Simulation summary

According to vdW-DF-C09, tetragonal Ag4ZrTe4 in I-42m (remark: doubtful: it includes the strain energy of another functional's geometry) has an energy of formation of -0.16 eV/atom.